Calculated properties

## Lu3Al5O12 (Ia-3d)
r²SCAN+U, at the ground state's structure results
estimated depth of Ce³⁺'s 5d level below the conduction band: 0.90 eV

## C-type lutetium sesquioxide
r²SCAN+U, at the ground state's structure results
estimated depth of Ce³⁺'s 5d level below the conduction band: 0.54 eV

## HeLu2Hf2O7 (Fd-3m)
r²SCAN+U, at the ground state's structure results
estimated depth of Ce³⁺'s 5d level below the conduction band: 0.78 eV

## Sr3Ta2O8 (C2/c)
r²SCAN+U, at the ground state's structure results
estimated depth of Ce³⁺'s 5d level below the conduction band: 0.60 eV

## La2SF4 (P-3m1)
PBEsol, at the ground state's structure results
estimated depth of Ce³⁺'s 5d level below the conduction band: 0.52 eV

## Ba5(BO3)3(CN) (C222_1)
r²SCAN+U, at the ground state's structure results
estimated depth of Ce³⁺'s 5d level below the conduction band: 0.90 eV

## Sr3SbBO3 (P6_3/mmc)
r²SCAN+U, at the ground state's structure results
estimated depth of Ce³⁺'s 5d level below the conduction band: 0.88 eV

## cesium sodium gadolinium chloride (Fm-3m)
r²SCAN+U, at the ground state's structure results
estimated depth of Ce³⁺'s 5d level below the conduction band: 0.95 eV

## NaGdO2 (I41/amd)
r²SCAN+U, at the ground state's structure results
estimated depth of Ce³⁺'s 5d level below the conduction band: -0.09 eV

## La3Zn3Ge2SbO14 (P321)
r²SCAN+U, at the ground state's structure results
estimated depth of Ce³⁺'s 5d level below the conduction band: -0.17 eV

## lanthanum magnesium aluminate (P6_3mc)
r²SCAN+U, at the ground state's structure results
estimated depth of Ce³⁺'s 5d level below the conduction band: 0.69 eV

## Sr3B2S6 (R-3c)
r²SCAN+U, at the ground state's structure results
estimated depth of Ce³⁺'s 5d level below the conduction band: 0.74 eV

## SrLaScO4 (Cmc2_1)
r²SCAN+U, at the ground state's structure results
estimated depth of Ce³⁺'s 5d level below the conduction band: 0.05 eV

## CsSrI3 (Cmcm)
r²SCAN+U, at the ground state's structure results
estimated depth of Ce³⁺'s 5d level below the conduction band: 1.82 eV

## elpasolite Cs2LiLuCl6
r²SCAN+U, at the ground state's structure results
estimated depth of Ce³⁺'s 5d level below the conduction band: 1.76 eV

## lutetium orthoaluminate (P6_3cm)
r²SCAN+U, at the ground state's structure results
estimated depth of Ce³⁺'s 5d level below the conduction band: -0.04 eV

## Ca4ZnO5 (I4)
PBEsol, at the ground state's structure results
estimated depth of Ce³⁺'s 5d level below the conduction band: -0.28 eV

## LuYO2(O2) (Cm)
PBEsol, at the ground state's structure results
estimated depth of Ce³⁺'s 5d level below the conduction band: 0.40 eV

## BaCdCl4 (I4_1/a)
r²SCAN+U, at the ground state's structure results
estimated depth of Ce³⁺'s 5d level below the conduction band: 1.00 eV

## Ba2CdCl6 (P21/c)
r²SCAN+U, at the ground state's structure results
estimated depth of Ce³⁺'s 5d level below the conduction band: 1.27 eV

## sodium yttrium diphosphate (P2_1)
r²SCAN+U, at the ground state's structure results
estimated depth of Ce³⁺'s 5d level below the conduction band: 1.06 eV

## Sr3Zr2O7 (I4/mmm)
r²SCAN+U, at the ground state's structure results
estimated depth of Ce³⁺'s 5d level below the conduction band: -0.02 eV

## K5La4Si4O16F (I-4)
r²SCAN+U, at the ground state's structure results
estimated depth of Ce³⁺'s 5d level below the conduction band: 0.94 eV

## RbGdHgS3 (Cmcm)
r²SCAN+U, at the ground state's structure results
estimated depth of Ce³⁺'s 5d level below the conduction band: -0.28 eV

## beta-Gd2B4O9
PBEsol, at the ground state's structure results
estimated depth of Ce³⁺'s 5d level below the conduction band: 0.80 eV

## Sr3Sc4O9 (R3), site: Sr1
PBEsol, at the ground state's structure results
estimated depth of Ce³⁺'s 5d level below the conduction band: 0.66 eV

## Gd3Si2O8Br (Ima2)
r²SCAN+U, at the ground state's structure results
estimated depth of Ce³⁺'s 5d level below the conduction band: -0.13 eV

## barium pyroarsenate (P-1)
r²SCAN+U, at the ground state's structure results
estimated depth of Ce³⁺'s 5d level below the conduction band: 0.13 eV

## Ba2Mg(BO3)2 (R-3m)
r²SCAN+U, at the ground state's structure results
estimated depth of Ce³⁺'s 5d level below the conduction band: 1.54 eV

## SrLu2O4 (Pnma), site: Sr
r²SCAN+U, at the ground state's structure results
estimated depth of Ce³⁺'s 5d level below the conduction band: 0.84 eV

## CaLa2GeO6 (R-3)
r²SCAN+U, at the ground state's structure results
estimated depth of Ce³⁺'s 5d level below the conduction band: 0.36 eV

## La9Al5S21 (P6_3)
r²SCAN+U, at the ground state's structure results
estimated depth of Ce³⁺'s 5d level below the conduction band: 0.19 eV